LuSbAs (space group C2); PET-OMat-S (machine-learned potential); softest optical mode frequency at q = 0 (negative if unstable): 24.09 cm⁻¹
Pb₂GeSi₅ (space group Cm); PET-OMat-S (machine-learned potential); softest optical mode frequency at q = 0 (negative if unstable): 39.60 cm⁻¹
Al4P2AsSb (space group Pmm2), at 2 GPa; GFN1-xTB (tight binding); softest optical mode frequency at q = 0 (negative if unstable): -25.43 cm⁻¹
AlNO₄ (space group P3₂21); SevenNet-l3i5+D3(BJ) (machine-learned potential); softest optical mode frequency at q = 0 (negative if unstable): 81.74 cm⁻¹
Pb₂AsVO₆ (space group P4/mmm); PET-OMat-S (machine-learned potential); softest optical mode frequency at q = 0 (negative if unstable): -129.8 cm⁻¹
ScZn₂Te₃Cl (space group P6̄m2); PET-MAD-S 1.6 (machine-learned potential); softest optical mode frequency at q = 0 (negative if unstable): -100.1 cm⁻¹
Nb-Mo-Co compound NbMoCo₄ (space group F4̄3m); SevenNet-0 (machine-learned potential); softest optical mode frequency at q = 0 (negative if unstable): 74.05 cm⁻¹
cerium ruthenium silicide (CeRu₂Si₂) (space group I4/mmm); PBE; softest optical mode frequency at q = 0 (negative if unstable): 121.5 cm⁻¹
zinc tin nitride (ZnSnN₂) (space group R3̄m), on the lattice of ZnGeN2; PET-OMAD-S+D3(BJ) (machine-learned potential); softest optical mode frequency at q = 0 (negative if unstable): 170.4 cm⁻¹
gallium aluminum arsenide (Ga₄Al₃As₇) (space group R3m); PET-OMat-S (machine-learned potential); softest optical mode frequency at q = 0 (negative if unstable): 34.01 cm⁻¹
indium gallium aluminum phosphide (In₂Ga₂AlP₅) (space group R3m); GFN1-xTB (tight binding); softest optical mode frequency at q = 0 (negative if unstable): 37.07 cm⁻¹
strontium gallium tin hydride (SrGaSnH) (space group P3m1), on the lattice of SrGaGeH; r2SCAN; softest optical mode frequency at q = 0 (negative if unstable): 130.5 cm⁻¹
MgSiAs2 (space group R-3m); PET-MAD-S 1.6 (machine-learned potential); softest optical mode frequency at q = 0 (negative if unstable): 119.5 cm⁻¹
potassium copper hydride (KCuH₃) (space group I4/mcm), +2.4% uniaxial strain along [110]; PET-OMat-S+D3(BJ) (machine-learned potential); softest optical mode frequency at q = 0 (negative if unstable): 96.43 cm⁻¹
MgZn₃Se₂Te₂ (space group Pm); MACE-MPA-0 (machine-learned potential); softest optical mode frequency at q = 0 (negative if unstable): 46.41 cm⁻¹
lead magnesium molybdenum oxide (Pb₂MgMoO₆) (space group Fm3̄m); MACE-MPA-0 (machine-learned potential); softest optical mode frequency at q = 0 (negative if unstable): -140.7 cm⁻¹